YZn(111) deposited on Mg$_{4}$Ta$_{2}$O$_{9}$(0001); r2SCAN+rVV10 (remark: this method failed a lab check: work of separation); work per unit area to separate the interface into two free surfaces 2.17 J/m2
ZrPt$_{3}$/Ga$_{2}$AsSb(001) interface; DFT (r2SCAN); interface energy per unit area 0.75 J/m2
Pm-3m MgPd(110) on Pnma Cr3C(010); r2SCAN+rVV10; work per unit area to separate the interface into two free surfaces 3.54 J/m2; shortest nearest-neighbor distance across the interface 2.42 angstrom; contact potential difference Φ(MgPd) − Φ(Cr$_{3}$C) -0.49 eV
orthorhombic perovskite-structured LaGaO$_{3}$(010) covered by Ag(111); r2SCAN+rVV10; metal–substrate distance 1.72 angstrom
FeF$_{2}$(110) deposited on InI(010); r2SCAN+rVV10; work per unit area to separate the interface into two free surfaces 0.44 J/m2; shortest nearest-neighbor distance across the interface 2.41 angstrom; interfacial dipole shift 0.45 eV
Al$_{0.4375}$Ga$_{0.5625}$As$_{0.5}$P$_{0.5}$/In$_{x}$Ga$_{1-x}$P (x = 0.3125) heterojunction grown on GaAs(001); HSE06 with spin–orbit coupling; conduction-band edge of In$_{0.3125}$Ga$_{0.6875}$P above that of Al$_{0.4375}$Ga$_{0.5625}$As$_{0.5}$P$_{0.5}$ 0.090 eV; valence-band edge of Al$_{0.4375}$Ga$_{0.5625}$As$_{0.5}$P$_{0.5}$ above that of In$_{0.3125}$Ga$_{0.6875}$P 0.007 eV; calculated energy gap of Al$_{0.4375}$Ga$_{0.5625}$As$_{0.5}$P$_{0.5}$ 1.863 eV; calculated energy gap of In$_{0.3125}$Ga$_{0.6875}$P 1.960 eV
SiGe(110) on top of CuInSe$_{2}$(110); r2SCAN+rVV10 with dielectric-dependent hybrid r2SCAN band edges (remark: not checked against measurements); valence-band edge of SiGe above that of CuInSe$_{2}$ 0.40 eV; conduction-band edge of SiGe above that of CuInSe$_{2}$ 0.64 eV
TiP on Ge(110); r2SCAN with HSE06 band edges (remark: this method failed its lab check); n-SBH 0.45 eV; p-SBH 0.21 eV
Nb$_{2}$O$_{5}$(100) on top of HfO$_{2}$(011) [Pbca]; r2SCAN+rVV10 with HSE06 band edges; valence-band edge of Nb$_{2}$O$_{5}$ above that of HfO$_{2}$ -0.36 eV; conduction-band edge of Nb$_{2}$O$_{5}$ above that of HfO$_{2}$ -2.27 eV
P-4m2 InGaSb2(100) [zincblende (110)] on I-42d AgInTe2(110); r2SCAN+rVV10 with dielectric-dependent hybrid r2SCAN band edges (remark: not checked against measurements); valence-band edge of InGaSb$_{2}$ above that of AgInTe$_{2}$ 0.56 eV; conduction-band edge of InGaSb$_{2}$ above that of AgInTe$_{2}$ -0.31 eV
Bi$_{2}$O$_{2}$Te(101) deposited on CaSO$_{4}$(100); r2SCAN+rVV10; work per unit area to separate the interface into two free surfaces 0.27 J/m2; shortest nearest-neighbor distance across the interface 2.96 angstrom; interfacial dipole shift -0.13 eV
monolayer WSSe (S side down) on Ir(100); r2SCAN+rVV10 with HSE06 band edges (remark: this method failed a lab check: a barrier's change between two contacts, against spectra); n-SBH 0.803 eV; p-SBH 1.127 eV
P-4m2 AlInP2(100) [zincblende (110)] on P-4m2 InGaP2(100) [zincblende (110)]; hybrid DFT (HSE06) (remark: not checked against measurements); valence-band edge of AlInP$_{2}$ above that of InGaP$_{2}$ -0.25 eV; conduction-band edge of AlInP$_{2}$ above that of InGaP$_{2}$ 0.14 eV
NdSb(100) deposited on cubic CdS(110); r2SCAN+rVV10 (remark: this method failed a lab check: work of separation); work per unit area to separate the interface into two free surfaces 0.61 J/m2
Zn$_{2}$V$_{2}$O$_{7}$(111) deposited on CaO(100); r2SCAN+rVV10; work per unit area to separate the interface into two free surfaces 0.96 J/m2; shortest nearest-neighbor distance across the interface 1.95 angstrom; interfacial dipole shift 1.73 eV
NiSb(0001) on a hexagonal Si$_{3}$N$_{4}$(0001) substrate; r2SCAN+rVV10 with HSE06 band edges (remark: this method failed a lab check: a barrier's change between two metals on one substrate); n-SBH 4.79 eV; p-SBH 1.00 eV
ScNi$_{2}$/AlGaN$_{2}$(0001) interface; DFT (r2SCAN); interface energy per unit area 0.30 J/m2
Pm-3m HfRu(110) on Pmc21 AlGaN2(100) [wurtzite (11-20)]; r2SCAN+rVV10 (remark: this method failed a lab check: work of separation); work per unit area to separate the interface into two free surfaces 2.94 J/m2
NbTe$_{4}$(110) deposited on W$_{2}$C(101); r2SCAN+rVV10; work per unit area to separate the interface into two free surfaces 2.17 J/m2; shortest nearest-neighbor distance across the interface 2.64 angstrom; contact potential difference Φ(NbTe$_{4}$) − Φ(W$_{2}$C) -0.14 eV
β-(Al$_{x}$Ga$_{1-x}$)$_{2}$O$_{3}$ (x = 0.625)/β-AlGaO$_{3}$ heterojunction grown on β-AlGaO$_{3}$(001); a dielectric-dependent hybrid with spin–orbit coupling (remark: this method failed a lab check: barrier for holes); valence-band edge of β-Al$_{1.25}$Ga$_{0.75}$O$_{3}$ above that of β-AlGaO$_{3}$ -0.082 eV
FeB(110) deposited on ZnAl$_{2}$Te$_{4}$(100); r2SCAN+rVV10; shortest nearest-neighbor distance across the interface 2.11 angstrom; interfacial dipole shift -0.20 eV
La/Ge(111) interface; DFT (r2SCAN); interface energy per unit area -2.80 J/m2
P63/mmc La(0001) on Cc Cu2SiS3(010); r2SCAN+rVV10; shortest nearest-neighbor distance across the interface 2.80 angstrom; interfacial dipole shift -1.28 eV
TaIr3 on 4H-SiC(0001); DFT (r2SCAN); interface energy per unit area 1.50 J/m2